When H in an interstitial position in RbNa₂Ag₃P₂ [R3̄m] is calculated with the study of a defect in HSE06 (with r2SCAN+rVV10's lattice and size correction), the donor ionisation energy E_C − E_D calculated with HSE06 is 0.09 eV, the HSE06 defect acceptor level above the VBM is 1.03 eV, the distance of the deepest charge transition level from the closer band edge, calculated with HSE06 is 0.09 eV and the HSE06 formation energy of H_i⁺ at the VBM (H₂ gas reference) is 0.76 eV. When Y₃GeN₂ [P6₃/mmc] is calculated with r²SCAN, the particle elongation (Gibbs–Wulff construction) is 1.58, the equilibrium morphology flatness is 1, the fraction of the Wulff shape covered by the predominant {hkl} family is 53 %, the Wulff-shape surface energy Σγ_hkl A_hkl/ΣA_hkl is 1.317 J m-2, the ΔE_f (5 nm particle) is -1.335 eV per atom and the degree of sphericity of the equilibrium crystal habit is 0.91. When TiMnPt₂ [P4/mmm] is calculated with r²SCAN, the Wulff-shape surface energy Σγ_hkl A_hkl/ΣA_hkl is 1.86 J m-2, the equilibrium morphology flatness is 1.14, the particle elongation (Gibbs–Wulff construction) is 1 and the ΔE_f (5 nm particle) is -0.649 eV per atom. We ran r²SCAN on Pt₆CdZn₃ [P2₁/m] and found that its modulus of rigidity is 59 GPa and its modulus of elasticity is 162 GPa.